Simulation summary

[r²SCAN+rVV10 with HSE06 band edges] cubic FeSi (110) with a pyrochlore La2Zr2O7 (110) overlayer: valence band offset E_v(La2Zr2O7) − E_v(FeSi) = -2.80 eV, conduction band offset E_c(La2Zr2O7) − E_c(FeSi) = 1.29 eV
[r2SCAN] Zr dissolved in Ta at 700 K: ΔG_seg at grain boundaries = -0.641 eV, minimum segregation energy = -0.821 eV, ΔV per solute atom = 3.974 Å^3